{"formula": "tetragonal Ca2PtNiN", "sg": "P4/mmm, #123", "case": "Sn(Pt) center, 1 in 6", "xc": "PBEsol", "average DOS within approximately ±0.4 eV of the Fermi level [states/eV per atom]": 0.476}
{"formula": "monoclinic In5Ga3TeSe7", "sg": "Pm, #6", "xc": "LDA", "remark": "doubtful: it includes the strain energy of another functional's geometry", "enthalpy of formation [eV atom⁻¹]": -0.47}
{"formula": "MgCdTe2", "sg": "R3m", "case": "(11-20) surface, 11.4 Å film", "xc": "r2SCAN+rVV10+SOC", "remark": "doubtful: it includes the strain energy of another functional's geometry", "surface energy per unit area [J/m^2]": 0.42}
{"formula": "TiMoAl2", "sg": "Imm2", "case": "(010) surface, 10.5 Å film", "xc": "mBEEF", "average DOS within approximately ±0.2 eV of the Fermi level [states/eV per atom]": 0.666}
{"formula": "NiAs-type titanium(II) selenide", "sg": "P6_3/mmc, #194", "case": "Nb(Ti) center, 1 in 18", "xc": "TM", "average DOS within approximately ±0.4 eV of the Fermi level [states/eV per atom]": 0.662}
{"formula": "monoclinic Ag2FeGeSe4", "sg": "Pm, #6", "xc": "HSE06", "calculated widest gap in the density of states around E_F [eV]": 1.363, "calculated highest occupied to lowest unoccupied eigenvalue gap [eV]": 1.363, "largest local spin magnetic moment μ_spin [μ_B]": 3.578}
{"formula": "(100) monoclinic MgGaAs surface", "sg": "C2, #5", "case": "14.8 Å film", "xc": "MVS", "ionization potential (IP) [eV]": 4.77}
{"formula": "(110) tetragonal NbRu3Ge2 surface", "sg": "P4/mmm, #123", "case": "10.6 Å film", "xc": "rev-vdW-DF2", "work function [eV]": 4.65}
{"formula": "hexagonal TiCoSi", "sg": "P-62m, #189", "case": "Mn(Ti) center, 11.1% Mn", "xc": "PBEsol", "a-axis length [Å]": 5.952, "length of lattice vector c [Å]": 3.654, "average bond length at the dopant site (15 nearest neighbors) [Å]": 2.756, "relative change in volume per atom [%]": -1.174}
{"formula": "trigonal KScSe2", "sg": "P-3m1, #164", "xc": "N12-SX", "calculated lowest direct bandgap [eV]": 2.816}
{"formula": "monoclinic Y2ScInN4", "sg": "C2/m, #12", "xc": "HSE06", "calculated widest gap in the density of states around E_F [eV]": 1.931, "calculated highest occupied to lowest unoccupied eigenvalue gap [eV]": 1.931}
{"formula": "(11-20) rhombohedral PbSnTe2 surface", "sg": "R-3m, #166", "case": "6.7 Å film", "xc": "PBEsol", "work function [eV]": 4.27}
{"formula": "(110) monoclinic Ta4Nb2C5 surface", "sg": "C2/m, #12", "case": "13.5 Å film", "xc": "PET-OMat-S (machine-learned potential)", "surface energy per unit area [J/m^2]": 2.43}
{"formula": "(001) monoclinic ScWN3 surface", "sg": "P2_1/m, #11", "case": "15.0 Å film", "xc": "MS2", "calculated lowest direct bandgap [eV]": 2.035}
{"formula": "hexagonal Zr5ZnSn3", "sg": "P6_3/mcm, #193", "case": "Hg(Zn) center, 1 in 4", "xc": "r²SCAN", "average DOS within approximately ±0.4 eV of the Fermi level [states/eV per atom]": 0.694}
{"formula": "(001) orthorhombic Ca3TaN3 surface", "sg": "Cmcm, #63", "case": "7.6 Å film", "xc": "BLYP", "remark": "doubtful: it includes the strain energy of another functional's geometry", "surface energy per unit area [J/m^2]": 0.75}